Task: estimate the r²SCAN+rVV10 shifted to the HSE06 gap result for ZrGeTeSe3 in Cmc2_1, #36.
Answer: refractive index at long wavelengths 3.29, electronic permittivity 10.8, refractive index at 589 nm 3.57, birefringence at long wavelengths 0.258, birefringence at 589 nm 0.245 and onset of direct absorption at 1 per μm 1.21 eV

Q: What does r²SCAN+rVV10 shifted to the HSE06 gap give for C12H32Er2O22 in P-1, #2?
A: The refractive index at long wavelengths is 1.57, the electronic permittivity is 2.48, the refractive index at 589 nm is 1.59, the birefringence at long wavelengths is 0.038, the birefringence at 589 nm is 0.041 and the Abbe number is 67.

Task: estimate the r²SCAN+rVV10 shifted to the HSE06 gap result for C2H6AlBr3Te in Pbcm, #57.
Answer: refractive index at long wavelengths 1.82, electronic permittivity 3.30, refractive index at 589 nm 1.86, birefringence at long wavelengths 0.048, birefringence at 589 nm 0.047 and Abbe number 29

Task: estimate the r²SCAN shifted to the HSE06 gap result for Rb2NbI6O18 in R-3, #148.
Answer: refractive index at long wavelengths 2.05, electronic permittivity 4.19, refractive index at 589 nm 2.16, birefringence at long wavelengths 0.107, birefringence at 589 nm 0.243 and onset of direct absorption at 1 per μm 1.61 eV

Task: estimate the r²SCAN shifted to the HSE06 gap result for TiGeO4 in P2_1/c, #14.
Answer: refractive index at long wavelengths 2.21, electronic permittivity 4.90, refractive index at 589 nm 2.29, birefringence at long wavelengths 0.164, birefringence at 589 nm 0.174 and Abbe number 22

Q: What does r²SCAN shifted to the HSE06 gap give for MgRa2TeO6 in Fm-3m, #225?
A: The refractive index at long wavelengths is 1.93, the electronic permittivity is 3.74, the refractive index at 589 nm is 1.97, the Abbe number is 39, the onset of direct absorption at 1 per μm is 3.90 eV and the theoretical onset above band gap is 0.34 eV.

Q: What does r²SCAN+rVV10 shifted to the HSE06 gap give for zirconium triselenide in Cmcm, #63?
A: The refractive index at long wavelengths is 3.10, the electronic permittivity is 9.63, the refractive index at 589 nm is 3.58, the birefringence at long wavelengths is 0.603, the birefringence at 589 nm is 0.853 and the onset of direct absorption at 1 per μm is 1.67 eV.

Task: estimate the r²SCAN+rVV10 shifted to the HSE06 gap result for SnPb2SrBr8 in P2/m, #10.
Answer: refractive index at long wavelengths 2.11, electronic permittivity 4.47, refractive index at 589 nm 2.23, birefringence at long wavelengths 0.026, birefringence at 589 nm 0.017 and Abbe number 12

Q: What does r²SCAN shifted to the HSE06 gap give for Np3SrRb4O12 in Im-3m, #229?
A: The refractive index at long wavelengths is 2.00, the electronic permittivity is 4.01, the refractive index at 589 nm is 2.06, the Abbe number is 22, the onset of direct absorption at 1 per μm is 4.11 eV and the theoretical onset above band gap is 0.57 eV.

Task: estimate the r²SCAN shifted to the HSE06 gap result for ordered Cs0.4Na0.6H in C2/m, #12.
Answer: refractive index at long wavelengths 1.68, electronic permittivity 2.81, refractive index at 589 nm 1.73, birefringence at long wavelengths 0.018, birefringence at 589 nm 0.021 and Abbe number 18

Task: estimate the r²SCAN shifted to the HSE06 gap result for BiCoS in P213.
Answer: refractive index at long wavelengths 4.91, electronic permittivity 24.1, refractive index at 589 nm 4.29, onset of direct absorption at 1 per μm 1.09 eV, theoretical onset above band gap 0.14 eV and onset of direct absorption at 10 per μm 1.22 eV

Q: What does r²SCAN+U shifted to the HSE06 gap give for RhNiLa2O6 in P2_1/c, #14?
A: The refractive index at long wavelengths is 2.64, the electronic permittivity is 6.96, the refractive index at 589 nm is 1.87, the birefringence at long wavelengths is 0.266, the birefringence at 589 nm is 0.707 and the onset of direct absorption at 1 per μm is 1.65 eV.

Q: What does r²SCAN shifted to the HSE06 gap + SOC give for NaLiPbCl4 in Imma?
A: The refractive index at long wavelengths is 1.84, the electronic permittivity is 3.39, the refractive index at 589 nm is 1.90, the birefringence at long wavelengths is 0.024, the birefringence at 589 nm is 0.030 and the Abbe number is 21.

Q: What does r²SCAN+U shifted to the HSE06 gap give for Mo2O13P3 in Cc, #9?
A: The refractive index at long wavelengths is 1.84, the electronic permittivity is 3.38, the refractive index at 589 nm is 1.86, the birefringence at long wavelengths is 0.122, the birefringence at 589 nm is 0.084 and the onset of direct absorption at 1 per μm is 1.57 eV.

Q: What does r²SCAN+rVV10 shifted to the HSE06 gap give for α-TeI in P-1?
A: The refractive index at long wavelengths is 3.21, the electronic permittivity is 10.3, the refractive index at 589 nm is 4.39, the birefringence at long wavelengths is 0.126, the birefringence at 589 nm is 0.469 and the onset of direct absorption at 1 per μm is 1.86 eV.
As measured, it has an electronic permittivity of 12 (α).

Task: estimate the r²SCAN shifted to the HSE06 gap result for HfCrCuS4 in Imma, #74.
Answer: refractive index at long wavelengths 3.11, electronic permittivity 9.67, refractive index at 589 nm 3.64, birefringence at long wavelengths 0.110, birefringence at 589 nm 0.463 and onset of direct absorption at 1 per μm 1.16 eV

Task: estimate the r²SCAN shifted to the HSE06 gap result for AlLa5Si2O13 in Pm, #6.
Answer: refractive index at long wavelengths 1.86, electronic permittivity 3.45, refractive index at 589 nm 1.88, birefringence at long wavelengths 0.004, birefringence at 589 nm 0.004 and Abbe number 51

Task: estimate the r²SCAN+rVV10 shifted to the HSE06 gap result for Sr2BiH in P4/nmm.
Answer: refractive index at long wavelengths 2.89, electronic permittivity 8.34, refractive index at 589 nm 3.52, birefringence at long wavelengths 0.027, birefringence at 589 nm 0.019 and onset of direct absorption at 1 per μm 1.70 eV

Task: estimate the r²SCAN shifted to the HSE06 gap result for LuLi3As2 in P-3m1, #164.
Answer: refractive index at long wavelengths 3.20, electronic permittivity 10.2, refractive index at 589 nm 4.17, birefringence at long wavelengths 0.021, birefringence at 589 nm 0.237 and onset of direct absorption at 1 per μm 1.96 eV

Task: estimate the r²SCAN+rVV10 shifted to the HSE06 gap result for RuBi4I2 in I4/m.
Answer: refractive index at long wavelengths 3.50, electronic permittivity 12.2, refractive index at 589 nm 3.72, birefringence at long wavelengths 0.356, birefringence at 589 nm 0.445 and onset of direct absorption at 1 per μm 1.33 eV

Q: What does r²SCAN+rVV10 shifted to the HSE06 gap give for Tl2CdI2Cl2 in I4/mmm?
A: The refractive index at long wavelengths is 2.19, the electronic permittivity is 4.79, the refractive index at 589 nm is 2.29, the birefringence at long wavelengths is 0.065, the birefringence at 589 nm is 0.083 and the Abbe number is 15.

Task: estimate the r²SCAN shifted to the HSE06 gap result for CeWO5 in C2/c.
Answer: refractive index at long wavelengths 2.36, electronic permittivity 5.55, refractive index at 589 nm 2.50, birefringence at long wavelengths 0.331, birefringence at 589 nm 0.389 and Abbe number 12

Q: What does r²SCAN+U shifted to the HSE06 gap give for SnMnAc2O6 in C2/m, #12?
A: The refractive index at long wavelengths is 2.05, the electronic permittivity is 4.20, the refractive index at 589 nm is 2.09, the birefringence at long wavelengths is 0.034, the birefringence at 589 nm is 0.037 and the Abbe number is 34.

Q: What does r²SCAN shifted to the HSE06 gap + SOC give for AmBa2NaO6 in Fm-3m, #225?
A: The refractive index at long wavelengths is 1.99, the electronic permittivity is 3.98, the refractive index at 589 nm is 2.04, the Abbe number is 29, the onset of direct absorption at 1 per μm is 3.84 eV and the theoretical onset above band gap is 0.03 eV.